Simulation summary

Q: What does DFT (PBE) give for orthorhombic MnCoPtNi in #47?
A: The D(E) averaged from about 0.2 eV below to about 0.2 eV above EF is 1.073 states/eV per atom, the average Fermi velocity is 2.747 10⁵ m/s, the DOS spin polarization near EF is 33.75 % and the maximum site-projected spin moment is 2.903 Bohr magnetons.

Task: estimate the revPBE+D3(BJ) result for zinc-blende GaBi.
Answer: D(E) averaged from about 0.2 eV below to about 0.2 eV above EF 0.083 states/eV per atom

Task: estimate the LDA (VWN) result for tetragonal PdAgAl₄ in #123.
Answer: D(E) averaged from about 0.2 eV below to about 0.2 eV above EF 0.331 states/eV per atom

Task: estimate the DFT (PBEsol) result for hexagonal ordered Hf₀.₅Ti₀.₅N in #187.
Answer: D(E) averaged from about 0.2 eV below to about 0.2 eV above EF 0.268 states/eV per atom, average Fermi velocity 4.224 10⁵ m/s, polarization-averaged intraband plasma energy 4.339 eV, Drude plasma frequency for light polarized in the basal plane 3.377 eV, intraband plasma energy for polarisation parallel to the c axis 5.804 eV and mean ρ0 × λ over crystal directions 14.63 10⁻¹⁶ Ω m²